K3BiS3 (P213) was studied in DFT-r2SCAN, where its bulk modulus equals 17 GPa.

Within DFT-r2SCAN, trigonal Sc3NiPt2 (P-3m1, No. 164) is found to have a bulk modulus of 138 GPa.

Within DFT-r2SCAN, PrMnB4 (Pbam) is found to have a bulk modulus of 165 GPa.

trigonal PbBiInSn6Te9 (P3, No. 143) was studied in DFT-r2SCAN, where its bulk modulus equals 29 GPa.